When a 3-layer MoS₂ slab in the AbA-CaC-AcA stacking configuration (sites lettered from the bottom, anions in capitals) is calculated with LDA (remark: not checked against measurements), the electrostatic potential offset of layer 2 relative to layer 1 (averaged over each layer's atoms, layers labelled from the bottom) is 93.6 mV and the electrostatic potential offset of layer 3 relative to layer 2 (averaged over each layer's atoms, layers labelled from the bottom) is -13.5 mV.
When a 4-layer stack of BN in Ab Ca Ac Ca stacking (sites lettered from the bottom, anions in capitals) is calculated with r2SCAN+rVV10 (remark: not checked against measurements), the electrostatic potential offset of layer 2 relative to layer 1 (averaged over each layer's atoms, layers labelled from the bottom) is -91.2 mV, the upward e⁻ transfer (layer 1 → layer 2) is 2.96 ×10¹² cm⁻², the electrostatic potential offset of layer 3 relative to layer 2 (averaged over each layer's atoms, layers labelled from the bottom) is -0.8 mV, the upward e⁻ transfer (layer 2 → layer 3) is -0.02 ×10¹² cm⁻², the electrostatic potential offset of layer 4 relative to layer 3 (averaged over each layer's atoms, layers labelled from the bottom) is -25.8 mV and the upward e⁻ transfer (layer 3 → layer 4) is 0.17 ×10¹² cm⁻².
We ran rev-vdW-DF2 with spin-orbit coupling on a 3-layer stack of MoSe2 in AbA CaC AbA stacking (sites lettered from the bottom, anions in capitals) (remark: not checked against measurements) and found that its electrostatic potential offset of layer 2 relative to layer 1 (averaged over each layer's atoms, layers labelled from the bottom) is 60.7 mV and its electrostatic potential offset of layer 3 relative to layer 2 (averaged over each layer's atoms, layers labelled from the bottom) is -60.7 mV.
When a 5-layer stack of WSe2 in AbA BcB CbC AcA CaC stacking (sites lettered from the bottom, anions in capitals) is calculated with rev-vdW-DF2 with spin-orbit coupling (remark: not checked against measurements), the electrostatic potential offset of layer 2 relative to layer 1 (averaged over each layer's atoms, layers labelled from the bottom) is -41.7 mV, the electrostatic potential offset of layer 3 relative to layer 2 (averaged over each layer's atoms, layers labelled from the bottom) is 0.0 mV, the electrostatic potential offset of layer 4 relative to layer 3 (averaged over each layer's atoms, layers labelled from the bottom) is 50.9 mV and the electrostatic potential offset of layer 5 relative to layer 4 (averaged over each layer's atoms, layers labelled from the bottom) is -8.8 mV.
When a 5-layer stack of WS2 in AbA CaC AbA BcB CbC stacking (sites lettered from the bottom, anions in capitals) is calculated with optB86b-vdW (remark: not checked against measurements), the electrostatic potential offset of layer 2 relative to layer 1 (averaged over each layer's atoms, layers labelled from the bottom) is 63.8 mV, the electrostatic potential offset of layer 3 relative to layer 2 (averaged over each layer's atoms, layers labelled from the bottom) is -57.0 mV, the electrostatic potential offset of layer 4 relative to layer 3 (averaged over each layer's atoms, layers labelled from the bottom) is -57.7 mV and the electrostatic potential offset of layer 5 relative to layer 4 (averaged over each layer's atoms, layers labelled from the bottom) is -7.9 mV.
We ran r2SCAN+rVV10 on a 4-layer stack of InSe in AbbA BaaB AccA CaaC stacking (sites lettered from the bottom, anions in capitals) (remark: not checked against measurements) and found that its electrostatic potential offset of layer 2 relative to layer 1 (averaged over each layer's atoms, layers labelled from the bottom) is 14.7 mV, its upward e⁻ transfer (layer 1 → layer 2) is -0.14 ×10¹² cm⁻², its electrostatic potential offset of layer 3 relative to layer 2 (averaged over each layer's atoms, layers labelled from the bottom) is -1.7 mV, its upward e⁻ transfer (layer 2 → layer 3) is 0.32 ×10¹² cm⁻², its electrostatic potential offset of layer 4 relative to layer 3 (averaged over each layer's atoms, layers labelled from the bottom) is -13.7 mV and its upward e⁻ transfer (layer 3 → layer 4) is 0.10 ×10¹² cm⁻².